[HISS+SOC] trigonal Al1 Cl1 Hg1 S1 (P3m1): calculated E_gap = 2.06 eV
[GGA-PBEsol] SrSb2 (P21/m): DOS near EF (about ±0.4 eV) = 0.276 states/eV per atom
[LDA] rhombohedral O1 Zr4 (R3̄), carbon substituting for oxygen (site 1 of 2), 1 in 6 (remark: doubtful: it includes the strain energy of another functional's geometry): energy of substitution = 4.70 eV
[r2SCANh] In6GaP7 (R3): calculated widest band gap in the vicinity of the Fermi level = 1.639 eV, calculated E_gap (HOMO-LUMO) = 1.639 eV
[PET-OMAD-S (machine-learned potential)] rhombohedral Ag1 Al1 Ga2 Sc4 (R3̄m), neutral antisite aluminum on the scandium sublattice (next to 1 Ag, 3 Al and 4 Ga), 32-atom cell, from the pure elements: defect formation energy = 0.80 eV
[HSE] triclinic Cs1 Ge1 S5 Ta1 (P1̄), (100) surface plane, 13.2 Å film: surface energy per unit area = 0.19 J m-2
[LDA] trigonal Al1 As2 In2 P1 (P3m1), neutral indium vacancy (site 3 of 4), 48-atom cell (remark: doubtful: a missing or small moment may come from starting with too little spin, or none): calculated E_gap (HOMO-LUMO) = 0.000 eV
[GGA-PBEsol] orthorhombic Ga5 Ir6 Ni1 (Immm): atomic volume = 13.5 A^3/atom